First-principles data

1. CH3OH* on Co(0001): rev-vdW-DF2 shortest O-Co distance (adsorbate O, surface Co) 2.15 angstrom, C–H bond length in the adsorbate 1.10 angstrom, C–O bond length in the adsorbate 1.45 angstrom, O–H bond length in the adsorbate 0.98 angstrom